First-principles data

formula, space group, method, mean Bader atomic volume of rubidium [Å3], mean Bader atomic volume of lutetium [Å3], mean Bader atomic volume of antimony [Å3], mean Bader atomic volume of chlorine [Å3]
Rb4LuSbCl12, "P4/mmm, tetragonal", r2SCAN+rVV10, 27.8, 12.8, 12.2, 31.3